First-principles data

With transition-state theory on r2SCAN+rVV10 (no better than guessing on published processes), we obtain for the initial uptake of (cyclopentadienyl)trimethoxohafnium with no inhibitor on bare Cu(111) versus methylated amorphous SiO2 (a model of SiOCH), with 2.8 Si-CH3 and 1.4 OH per nm² (precursor at 10 Pa) (remark: this method missed its lab check on sticking probabilities; first steps on ideal surfaces, not a film's selectivity; one patch of a glass that a learned potential made; the limits are for a further step that takes 1 s or no time; the slab may have a lower form; this approach missed its lab check on selectivity) a lower limit of log_10[R_uptake(Cu(111))/R_uptake(SiOCH)] at 250 °C of -1.9 and a lower limit of log_10[R_uptake(Cu(111))/R_uptake(SiOCH)] at 350 °C of -2.6. Calculations on the reaction [C6H6N]* + Ru(cymene)(chd) → [C6H6N]Ru(cymene)* + chd (Ru(cymene)(chd) = (1,3-cyclohexadiene)(p-cymene)ruthenium) at a full inhibitor layer of aniline (bound by aniline → C6H6N* + ½ H2; 4.5 per nm²) on clean TiN(100) (surface cell area 1.78 nm², p = 10 Pa) with transition-state theory on r2SCAN+rVV10 (remark: not checked against measurements; from a constrained structure, not a true saddle; with estimated vibrations) yield a log10 of the forward prefactor in s⁻¹ at 250 °C, with the adsorbed state as the initial state of 12.6 and a log k (base 10, k in s⁻¹) for the surface reaction from the adsorbed state at 250 °C of -48.4. Calculations on the reaction Ge-H* + MoF6 → Ge-MoF5* + HF on Ge(100) (2×1) reconstructed surface with every dimer atom capped by one H (surface cell area 1.28 nm², p = 10 Pa) with transition-state theory on optB88-vdW//r2SCAN+rVV10 (remark: r2SCAN+rVV10 missed its lab check on sticking probabilities; an electron probably moves on adsorption; the path was followed in a higher electronic state; with estimated vibrations) yield a log k (base 10, k in s⁻¹) for the surface reaction from the adsorbed state at 250 °C of -3.9. Calculations on the reaction O-H* + WCl5 → O-WCl4* + HCl at a full inhibitor layer of acetylacetone (enol) (bound by Hacac + OH* → C5H7O2* + H2O; 3.6 per nm²), less one molecule per cell, on amorphous Al2O3 with 7.2 OH/nm² (surface cell area 1.11 nm², p = 10 Pa) with transition-state theory on r2SCAN+rVV10 (remark: not checked against measurements; a product has no bond to the surface, and might desorb; a surface atom is drawn up, over an unknown barrier; from a constrained structure, not a true saddle; one patch of a glass that a learned potential made; the slab has a lower form; the top may be a constrained point on the way into the layer; with estimated vibrations) yield a common logarithm of the rate coefficient for the reverse process (per second) at 400 °C of 5.2. With transition-state theory on rev-vdW-DF2//r2SCAN+rVV10, we obtain for methoxo(methyl)bis(methylcyclopentadienyl)hafnium adsorbed on bare Pt(111) (1.07 nm² cell, gas at 10 Pa) (remark: this method missed its lab check on desorption; its electronic state is in doubt) a log10 of the equilibrium fractional coverage by the intact molecule at 250 °C, ignoring reactions of -0.1. Calculations on tetrakis(dimethylamido)hafnium adsorbed on a full inhibitor layer of benzoic acid (bound by PhCOOH + OH* → C7H5O2* + H2O; 5.0 per nm²) on amorphous HfO2 with 6.7 OH/nm² (surface cell area 1.19 nm², p = 10 Pa) with transition-state theory on r2SCAN+rVV10 (remark: not checked against measurements; one patch of a glass that a learned potential made; with estimated vibrations) yield a log10 of the equilibrium fractional coverage by the intact molecule at 250 °C, ignoring reactions of -9.0. With transition-state theory on rev-vdW-DF2//r2SCAN+rVV10, we obtain for bis(ethylcyclopentadienyl)ruthenium adsorbed on a full inhibitor layer of butanethiol (bound by BuSH → C4H9S* + ½ H2; 6.5 per nm²) on clean NiAl(110) (surface cell area 0.92 nm², p = 10 Pa) (remark: not checked against measurements; crowded by its periodic images; with estimated vibrations) a log10 of the equilibrium fractional coverage by the intact molecule at 250 °C, ignoring reactions of -8.9. Calculations on the reaction MoCl5 → MoCl5* (in which the surface's Si-Ge bond parts) on Si0.5Ge0.5(100)-(2×1) with the dangling bond of each dimer atom saturated by one H (surface cell area 1.22 nm², p = 10 Pa) with transition-state theory on HSE06-D3(BJ)//r2SCAN+rVV10 (remark: r2SCAN+rVV10 missed its lab check on sticking probabilities; a structure isn't fully relaxed; one random arrangement of the alloy; other bonds change too; the product can fall back, so it assumes a further step that takes 1 s; with estimated vibrations) yield a log10(net TOF / s⁻¹) at 150 °C, without competing reactions of -2.2, a log10(net TOF / s⁻¹) at 250 °C, without competing reactions of -4.3, a log10(net TOF / s⁻¹) at 350 °C, without competing reactions of -5.7 and a log10(net TOF / s⁻¹) at 450 °C, without competing reactions of -6.8. With r2SCAN+rVV10, we obtain for the reaction MoO2Cl2 → MoO2Cl* + Cl* at a full inhibitor layer of butanethiol (bound by BuSH → C4H9S* + ½ H2; 7.0 per nm²) on clean (111) surface of rhodium (supercell area of 0.99 nm²) (remark: an inhibitor lifts off the surface, over an unknown barrier; an unconfirmed saddle; includes a rearrangement of the surface; r2SCAN+rVV10's magnetism here may be an artefact; the inhibitors move aside, over an unknown barrier) an atoms-in-molecules (AIM) charge of the reacting Rh atom at the transition state of 0.13 e, an atoms-in-molecules (AIM) charge of the reacting Mo atom at the transition state of 2.37 e and an atoms-in-molecules (AIM) charge of the reacting Cl atom at the transition state of -0.75 e. With transition-state theory on rev-vdW-DF2//r2SCAN+rVV10, we obtain for the reaction HfCl4 → HfCl3* + Cl* at a full inhibitor layer of 1,3-diisopropylimidazol-2-ylidene (bound by IiPr → IiPr*; 1.3 per nm²), less one molecule per cell, on clean (111) surface of copper (surface cell area 1.48 nm², p = 10 Pa) (remark: not checked against measurements; the product can fall back, so it assumes a further step that takes 1 s; with estimated vibrations) a log10(net TOF / s⁻¹) at 150 °C, without competing reactions of -1.3, a log10(net TOF / s⁻¹) at 250 °C, without competing reactions of -3.2 and a log10(net TOF / s⁻¹) at 350 °C, without competing reactions of -4.6. With transition-state theory on r2SCAN+rVV10, we obtain for MoCl5 adsorbed on a full inhibitor layer of acetylacetone (enol) (bound by Hacac + OH* → C5H7O2* + H2O; 2.5 per nm²), less one molecule per cell, on disordered RuO2 layer on Ru(0001), with 3.8 OH per nm² (a model of ruthenium's native oxide) (1.57 nm² cell) (remark: not checked against measurements; one patch of a glass that a learned potential made; with estimated vibrations) an Arrhenius activation energy E_a,des for desorption of the intact molecule, T = 400 °C of 2.12 eV, a log10 of the pre-exponential for desorption of the adsorbed molecule without reaction, in s⁻¹, at 400 °C of 19.0, a log10 of the first-order rate constant for molecular desorption in s⁻¹ at 250 °C of -1.5, a log10 of the first-order rate constant for molecular desorption in s⁻¹ at 400 °C of 3.1 and a log10 of the first-order rate constant for molecular desorption in s⁻¹ at 550 °C of 6.0. With transition-state theory on optB88-vdW//r2SCAN+rVV10, we obtain for the reaction [C6H6N]* + HfCl4 → Cl* + [C6H6N]HfCl3 at a full inhibitor layer of aniline (bound by aniline + OH* → C6H6N* + H2O; 3.3 per nm²) on hexagonal La2O3(0001) surface with a hydroxyl density of 10.0 OH/nm² (surface cell area 1.20 nm², p = 10 Pa) (remark: not checked against measurements; from a constrained structure, not a true saddle; the constraint may raise the top; the products lie above the transition state; the slab has a lower form; the surface has many forms, and lower ones may exist; with estimated vibrations) an Arrhenius activation energy of the surface reaction starting from the adsorbed state at 250 °C of 0.42 eV, a log k (base 10, k in s⁻¹) for the surface reaction from the adsorbed state at 250 °C of 9.1 and a log10 γ (γ = reaction probability per collision) at 250 °C of -3.3. Calculations on the reaction Mo(CO)6 → Mo(CO)5* + CO at a full inhibitor layer of octylphosphonic acid (bound by OctPO3H2 + NH2* → PC8H18O3* + NH3; 4.3 per nm²), less one molecule per cell, on a-Si3N4 with 4.3 NH2/nm² and 4.3 NH/nm² (surface cell area 1.16 nm², p = 10 Pa) with transition-state theory on r2SCAN+rVV10 (remark: not checked against measurements; a structure isn't fully relaxed; from a constrained structure, not a true saddle; its edge-sharing tetrahedra may be unusually reactive; one patch of a glass that a learned potential made; the reference layer relaxed to a lower form; the slab has a lower form; with estimated vibrations) yield a log10 of the forward prefactor in s⁻¹ at 250 °C, with the adsorbed state as the initial state of 12.2 and a log k (base 10, k in s⁻¹) for the surface reaction from the adsorbed state at 250 °C of -42.7. With transition-state theory on rev-vdW-DF2//r2SCAN+rVV10, we obtain for tricarbonyl(trimethylenemethane)ruthenium adsorbed on a full inhibitor layer of aniline (bound by aniline + OH* → C6H6N* + H2O; 3.6 per nm²), less one molecule per cell, on wurtzite-structure (B4) CoO(0001) with 5.7 bridging OH per nm², standing in for the native oxide of cobalt (supercell area of 1.40 nm²) (remark: not checked against measurements; this method nearly closes the oxide's gap; with estimated vibrations) a log10 of the first-order rate constant for molecular desorption in s⁻¹ at 150 °C of 12.1. With transition-state theory on optB88-vdW//r2SCAN+rVV10, we obtain for bis(ethylcyclopentadienyl)ruthenium adsorbed on a full inhibitor layer of butanethiol (bound by BuSH → C4H9S* + H*; 4.4 per nm²), less one molecule per cell, on clean NiSi(010) (Pnma setting, b the shortest axis) (surface cell area 1.13 nm², p = 10 Pa) (remark: not checked against measurements; a better pose may have been missed; the reference layer relaxed to a lower form; the slab has a lower form; with estimated vibrations) a log10 of the equilibrium fractional coverage by the intact molecule at 250 °C, ignoring reactions of -7.0. With transition-state theory on HSE06-D3(BJ)//r2SCAN+rVV10, we obtain for the reaction C4H11O3Si* + H2 → Si(nBu)(OH)3 + H* at a full inhibitor layer of butyltrihydroxysilane (bound by Si(nBu)(OH)3 → SiC4H11O3* + H*; 2.8 per nm²) on methylated a-SiO2 slab modeling SiOCH, bearing 2.8 Si-CH3 groups and 1.4 OH groups per nm² (surface cell area 1.45 nm², p = 10 Pa) (remark: r2SCAN+rVV10 missed its lab check on layers' densities and losses; one patch of a glass that a learned potential made; the slab may have a lower form) a log10(net TOF / s⁻¹) at 150 °C, without competing reactions of -27.8, a log10(net TOF / s⁻¹) at 250 °C, without competing reactions of -21.9, a log10(net TOF / s⁻¹) at 350 °C, without competing reactions of -18.0 and a log10(net TOF / s⁻¹) at 450 °C, without competing reactions of -15.2. With RPBE//r2SCAN+rVV10, we obtain for an inhibitor layer of aniline (bound by aniline → C6H6N* + H*) on clean CoSi2(111) whose top three atomic planes are Si, Co and Si, in that order (supercell area of 1.10 nm²) (remark: r2SCAN+rVV10 missed its lab check on layers' densities and losses) a reaction energy per molecule for raising the grafting density from 0 to 0.9 nm⁻² of -0.35 eV. With r2SCAN+rVV10, we obtain for H2 adsorbed on Cu2O(100) with 5.6 bridging OH per nm² (a model of copper's native oxide), carrying the product of MoCp2H2 → MoH(C5H5)2* + H* (supercell area of 1.43 nm²) (remark: not checked against measurements) a molecular adsorption energy, E(surface + molecule) − E(surface) − E(molecule) of -0.09 eV. Calculations on bis(hexafluoroacetylacetonato)copper adsorbed on a full inhibitor layer of (dimethylamino)trimethylsilane (bound by SiMe3(NMe2) → SiC5H14N* + ½ H2; 1.9 per nm²) on clean (0001) surface of ruthenium (surface cell area 1.57 nm², p = 10 Pa) with transition-state theory on r2SCAN+rVV10 (remark: not checked against measurements; the adsorbed precursor is ionized, so this holds only at about one per cell; with estimated vibrations) yield a log10 of the equilibrium fractional coverage by the intact molecule at 250 °C, ignoring reactions of -4.2. Calculations on the reaction O-[C5H13O2Si]* + MoCl5 → O-MoCl4* + [C5H13O2Si]Cl* at a full inhibitor layer of trimethoxy(propyl)silane (bound by Si(nPr)(OMe)3 + H* → SiC5H13O2* + CH4O; 2.3 per nm²), less one molecule per cell, on m-ZrO2(-111) hydroxylated with 4.5 bridging OH nm⁻² (supercell area of 1.33 nm²) with optB88-vdW//r2SCAN+rVV10 (remark: not checked against measurements; other bonds change too) yield a reaction energy before product desorption, relative to the separated reactants of -2.46 eV. With r2SCAN+rVV10, we obtain for tricarbonyl(1,3-cyclohexadiene)ruthenium adsorbed on clean (0001) surface of cobalt (supercell area of 0.84 nm²) a μ_cell(after adsorption) − μ_cell(before adsorption), positive for the positive end outward of 0.51 e Å, an adsorption-induced work function change of -1.09 eV, a zero-point energy correction to the adsorption energy of -0.06 eV and a ΔS_ads (harmonic, 250 °C, 1 bar) of -239 J/(mol K). Calculations on the reaction SiH2(NEt2)2 → SiH2(NEt2)* + NEt2* (SiH2(NEt2)2 = bis(diethylamino)silane) at a full inhibitor layer of butanethiol (bound by BuSH → C4H9S* + ½ H2; 6.1 per nm²), less one molecule per cell, on clean (110) surface of tungsten (surface cell area 1.48 nm², p = 10 Pa) with transition-state theory on r2SCAN+rVV10 (remark: not checked against measurements; from a constrained structure, not a true saddle; the inhibitors move aside, over an unknown barrier; the reference layer relaxed to a lower form; the top may be a constrained point on the way into the layer; with estimated vibrations) yield a log10 of the forward prefactor in s⁻¹ at 250 °C, with the adsorbed state as the initial state of 11.5 and a log k (base 10, k in s⁻¹) for the surface reaction from the adsorbed state at 250 °C of -20.3. With optB88-vdW//r2SCAN+rVV10, we obtain for the reaction Hf(NMe2)4 → HfC6H18N3* + C2H5N* + H* (in which further bonds part too; Hf(NMe2)4 = tetrakis(dimethylamido)hafnium) on clean (110) surface of tantalum (supercell area of 1.23 nm²) (remark: r2SCAN+rVV10 missed its lab check on barriers) an activation barrier from the adsorbed state of 0.57 eV and an apparent barrier (transition state vs. separated reactants) of -2.34 eV. With rev-vdW-DF2//r2SCAN+rVV10, we obtain for tetrakis(dimethylamido)hafnium adsorbed on a full inhibitor layer of bis(dimethylamino)dimethylsilane (bound by SiMe2(NMe2)2 + H* → SiC4H12N* + C2H7N; 2.0 per nm²) on OH-terminated a-MoO3 (4.1 OH/nm²) as a model for molybdenum native oxide (supercell area of 1.46 nm²) (remark: not checked against measurements; includes a rearrangement of the surface; one patch of a glass that a learned potential made) a molecular adsorption energy, E(surface + molecule) − E(surface) − E(molecule) of -0.92 eV.